DFT results

Compound & Space group & Case & Method & Remark & Result \\
\hline
CaPdAu$_4$ & #38 & - & PET-OMat-S (machine-learned potential) & - & volume 20.6 Å³/atom \\
Mg4S2SeTe & Amm2 & - & r2SCAN & - & lowest optical phonon at the zone centre (negative if imaginary) 52.49 cm⁻¹ \\
Pd$_3$Se$_2$ & #155 & - & r2SCAN & - & volume 18.9 Å³/atom \\
Mg$_2$Al$_3$InSe$_8$ & #166 & - & r²SCAN+D3(BJ) & doubtful: it includes the strain energy of another functional's geometry & formation energy -1.06 eV/atom \\
Hf4BN3 & Pm-3m & - & LAK & - & density of states within about 0.2 eV of the Fermi level 0.249 states/eV per atom \\
Sr$_5$CaAg$_4$Zn$_2$ & #12 & - & SevenNet-0 (machine-learned potential) & - & lowest optical phonon at the zone centre (negative if imaginary) 23.28 cm⁻¹ \\
Sn8In2CaSr & C2/m, #12 & - & PBEsol & - & density of states within about 0.4 eV of the Fermi level 0.445 states/eV per atom; highest zone-centre vibration of the computed cell 154.1 cm⁻¹; energy of mixing from SrInSn4 and CaInSn4 in the Immm structure 3.551 meV/atom \\
Ba$_3$SrTe$_2$Br$_4$ & #6 & - & r²SCAN0 & - & theoretical band gap 4.39 eV \\
YOI (yttrium oxide iodide) & #166 & - & r²SCAN+rVV10 & - & theoretical band gap 2.46 eV \\
HgAl$_2$ & #225 & - & LDA & without LO-TO splitting & highest zone-center phonon 230 cm-1 \\
Mg$_2$C$_3$ (dimagnesium tricarbide) & #12 & +2.4% uniaxial deformation along [001] & LDA & - & lowest optical phonon at the zone centre (negative if imaginary) 233.4 cm⁻¹ \\
In$_2$Al$_3$PAs$_4$ & #119 & - & HSE06 & - & theoretical smallest direct gap 1.807 eV \\